Compound; Symmetry; Case; Functional; Result; measured
V2PaSi2C; No. 123; (102) facet; PBEsol; work function 3.79 eV; -
Hg3Zn2Be5Te10; I-4; -; r2SCAN; "density 6.30 g/cm³; energy above competing phases 20 meV/atom; cohesive energy 2.69 eV/atom"; -
Sn2Nb2Ti2HfB8; No. 187; -; r2SCAN; magnetic moment 0.00 μB/atom; -
Co15Zn8LuS32; No. 160; -; r2SCAN; "shear modulus 55 GPa; Young's modulus 140 GPa"; -
Hf3Cu2Sn; P4/nmm; -; r2SCAN; "density 11.23 g/cm³; energy above competing phases 186 meV/atom; cohesive energy 5.14 eV/atom; states at Fermi level 0.52 per eV per atom"; -
W2B3; No. 164; -; a search for other structures (r²SCAN, from learned potentials' guesses); height above the crystal of the lowest other structure that a search finds -51 meV per atom; -
IrLa6O12; No. 148; -; r2SCAN; volume 16.0 Å³/atom; -
Sc2Te3; No. 166; -; r²SCAN+D4; "density 5.19 g/cm³; energy above competing phases 58 meV/atom"; Sc2Te3 (hexagonal): density 5.29 g/cm³ (298 K)